DFT results

Task: estimate the r2SCAN result for the point defect Al_{Ge}⁰ in ScAlGe in P4/nmm, No. 129 (supercell size: 24 atoms).
Answer: mean outward relaxation of the nearest neighbours around the defect 0.019 Å and maximum change in position of a host atom 0.061 Å

Task: estimate the r2SCAN+D3(BJ)-ATM result for the (112̄0) facet of K₂AlF₆ in P3̄m1, No. 164 (11.2 Å thick film).
Answer: surface energy 0.47 J m⁻²

Q: What does PET-OMat-S+D3(BJ) (machine-learned potential) give for Cd₄ZnSe₂Te₃ in R3m, No. 160?
A: The Hill-averaged shear modulus GH is 14.39 GPa, the E_Hill is 38.94 GPa, the elastic tensor component C11 is 66.79 GPa, the elastic tensor component C12 is 33.26 GPa, the elastic tensor component C13 is 30.31 GPa and the elastic tensor component C33 is 75.89 GPa.

Q: What does r2SCAN+rVV10 give for Ag substituting for Pd in δ-Pd2Al3 in P-3m1 (3.57% Ag)?
A: The density of states within about 0.4 eV of the Fermi energy is 0.216 states/eV per atom.